Compound & Symmetry & System & Theory & Result \\
\hline
triclinic Ag$_2$CdGeTe$_3$Se & P1 & - & DFT-r2SCAN & mean atomic volume 30.8 Å³/atom \\
rhombohedral CaIn$_2$Se$_4$ & R$\bar{3}$m & - & G₀W₀@r2SCAN (with r2SCAN's spin-orbit coupling added) & computed direct bandgap E$_g$,dir (G0W0 with SOC) 1.20 eV; computed difference between the direct and fundamental band gaps (G0W0+SOC) 0.00 eV \\
orthorhombic YMoB$_4$ & Pbam & - & r2SCAN+rVV10 & magnetic moment per atom 0.00 μB per atom \\
trigonal PrRhBr & P$\bar{3}$m1 & - & r2SCAN+rVV10 & bulk elastic modulus 41 GPa \\
Bi2O2Te & I4/mmm & - & a learned potential, on slabs that it relaxed and DFT didn't & average surface energy of the equilibrium crystal shape from slabs relaxed with a machine-learned potential rather than DFT 0.58 J m⁻²; fractional contribution of the dominant facet family to the Wulff surface area, using MLFF-relaxed rather than DFT-relaxed slabs 30 %; equilibrium morphology flatness from MLFF-optimised slabs without DFT re-optimisation 1.103; Wulff shape elongation (MLIP-relaxed slabs, no DFT relaxation) 1; equilibrium morphology sphericity (slabs optimised by ML potential, not by DFT) 0.97 \\
tetragonal Mg$_3$BN$_3$ & P4/mmm & Br$_\text{i}$ defect & the study of a defect (r2SCAN, against HSE06's band edges, with one trapped carrier's self-interaction removed) & ΔE$_f$ of the defect at midgap under optimal growth conditions for its formation 5.04 eV; ΔE$_f$ of the interstitial (E$_F$ at mid-gap, μ of the pure element) 2.89 eV \\
cubic ScHf$_6$N$_8$ & Fm$\bar{3}$m & - & DFT-r2SCAN & D$_{calc}$ 11.30 g/cc; E$_{compound}$ − E$_{competing}$ phases 28 meV/atom; E$_{coh}$ 7.29 eV per atom; density of states at the Fermi energy 0.12 per eV per atom \\
(110)-oriented cubic Cu$_6$ZnO$_8$ surface & Fm$\bar{3}$m & - & DFT-r2SCAN & γ$_{surf}$ 0.94 J m⁻² \\
LiSc8In23 & P4/mmm & - & DFT-r2SCAN & computed band gap 0.00 eV \\
trigonal ZrGe$_2$O$_6$ & P$\bar{3}$1m & - & r2SCAN (on a learned potential's structures, which DFT didn't relax again where its forces were small, with any size correction from that potential's own relaxations) & hydrogen interstitial migration energy along the most favorable pathway 1.401 eV \\
cubic BaSrMgTeO$_6$ & F$\bar{4}$3m & - & G₀W₀@r2SCAN & computed E$_g$^G₀W₀ 5.09 eV \\
orthorhombic Fe$_5$Ga$_3$Ge$_2$ & Cmcm & - & DFT-r2SCAN & max. atomic moment 2.51 μ_B; μ_0M_s 0.00 T; abs(P(E$_F$)) 0.00 %; energy advantage of parallel spin alignment over the best alternative arrangement -13 meV per magnetic atom \\
orthorhombic Cd$_3$BeS$_4$ & Pmn2$_1$ & - & r2SCAN+rVV10 & bulk elastic modulus 70 GPa \\
Pd8InAl2 & C2/m & - & DFT-r2SCAN & shear modulus G 47 GPa; Young's modulus 129 GPa \\
tetragonal MgBeSe$_2$ & I$\bar{4}$2d & - & DFT-r2SCAN & computed E$_g$ (direct) 3.26 eV \\
Pb2Bi2Se5 & P-3m1 & - & evGW0 & computed band gap 0.81 eV \\